| Crystal | System | Theory | Remark | Transition-state level, with the zero of energy at the separated reactants [eV] | Surface reaction barrier starting from the adsorbed state [eV] | ΔE_rxn (separated reactants → adsorbed products) [eV] | Reaction energy including product desorption, relative to the separated reactants [eV] |
|---|---|---|---|---|---|---|---|
| clean (0001) surface of ruthenium | reaction [C7H5O]* + Ru(tmm)(CO)3 → [C7H5O]Ru(tmm)(CO)2* + CO (Ru(tmm)(CO)3 = tricarbonyl(trimethylenemethane)ruthenium) at a full inhibitor layer of benzaldehyde (bound by benzaldehyde → C7H5O* + ½ H2; 2.5 per nm²), less one molecule per cell,, surface cell area 1.57 nm² | optB88-vdW//r²SCAN+rVV10 | not checked against measurements | 0.81 | 1.68 | -1.04 | 0.72 |